First-principles data

SnTi2P (P63/mmc, no. 194)
functional: PBEsol
D(E) averaged from about 0.4 eV below to about 0.4 eV above EF: 0.703 states/eV per atom

Zn4Au4LuYMg2 (P2/c, no. 13), (2,2) superlattice
functional: MS-PBEl
D(E) averaged from about 0.4 eV below to about 0.4 eV above EF: 0.418 states/eV per atom

Ag2Zn2InGa (Pm)
functional: HSEsol
D(E) averaged from about 0.4 eV below to about 0.4 eV above EF: 0.234 states/eV per atom

CdHgSe2 (P4/mmm), 3 + 3 superlattice
functional: PBEsol
D(E) averaged from about 0.4 eV below to about 0.4 eV above EF: 0.394 states/eV per atom

Ni2LuSb (P63/mmc, no. 194)
functional: r²SCAN
D(E) averaged from about 0.4 eV below to about 0.4 eV above EF: 0.566 states/eV per atom

PdLaGe2Si (I4mm, no. 107)
functional: MS-PBEl
D(E) averaged from about 0.4 eV below to about 0.4 eV above EF: 0.275 states/eV per atom

AgAl (P-3m1, no. 164), (2,2) superlattice
functional: LDA
D(E) averaged from about 0.4 eV below to about 0.4 eV above EF: 0.282 states/eV per atom
G_VRH: 26.97 GPa
Hill-averaged Young's modulus: 74.67 GPa
Poisson's ratio νH in the Hill approximation: 0.384
polycrystalline P-wave velocity: 4.517 km/s
polycrystalline shear wave velocity: 1.958 km/s

Mo3Ta (Fm-3m, no. 225)
functional: r²SCAN
D(E) averaged from about 0.4 eV below to about 0.4 eV above EF: 0.478 states/eV per atom

Cr2LuYO8 (I-4m2, no. 119), (1,1) superlattice
functional: r²SCAN
D(E) averaged from about 0.4 eV below to about 0.4 eV above EF: 0.358 states/eV per atom
near-EF spin polarization: 99.95 %
largest local spin magnetic moment μ_spin: 1.030 μ_B

AuB2 (P6/mmm, no. 191)
functional: WC
D(E) averaged from about 0.4 eV below to about 0.4 eV above EF: 0.330 states/eV per atom

GaMgTi (P63/mmc, no. 194)
functional: HSEsol
D(E) averaged from about 0.4 eV below to about 0.4 eV above EF: 0.371 states/eV per atom

Co2Zn2SnGe (Amm2), 1 + 1 superlattice
functional: rMS-RPBEl
D(E) averaged from about 0.4 eV below to about 0.4 eV above EF: 0.585 states/eV per atom